We ran r2SCAN molecular dynamics on the recoil ejection of O from the surface of chlorinated monoclinic HfO2(-111) (2.3 terminal Cl nm⁻², 6.9 bridging Cl nm⁻²) (kick along the outward normal to the O atom, which has 4 O-Hf bonds to the surface and lies 3.14 Å below the highest atom, 1.31 nm² cell at 0 K, one trajectory after a recoil of 13.65 eV) and found that its magnetisation integrated within the O's atomic spheres at t = 96.44 fs is 1.54 Bohr magnetons.

We ran r2SCAN molecular dynamics on the recoil ejection of O from the surface of initially bare Al(110), then modified (added O: 17.8 per nm²) (kick along the outward normal to the O atom, which has 2 O-Al bonds to the surface and is outermost, 0.90 nm² cell at 0 K, one trajectory after a recoil of 10.77 eV) and found that its magnetisation integrated within the O's atomic spheres at t = 4.84 fs is 0.00 Bohr magnetons, its magnetisation integrated within the O's atomic spheres at t = 10.46 fs is 0.00 Bohr magnetons, its magnetisation integrated within the O's atomic spheres at t = 16.51 fs is 0.00 Bohr magnetons, its magnetisation integrated within the O's atomic spheres at t = 26.49 fs is 1.12 Bohr magnetons, its magnetisation integrated within the O's atomic spheres at t = 39.3 fs is 1.15 Bohr magnetons and its magnetisation integrated within the O's atomic spheres at t = 55.28 fs is 1.25 Bohr magnetons.